Computed values

compound; symmetry; functional; DOS within ~0.2 eV of EF [states/eV per atom]; ⟨vF⟩ [10⁵ m/s]
δ-tungsten mononitride; P-6m2, hexagonal; PW91+SOC; 0.529; 6.585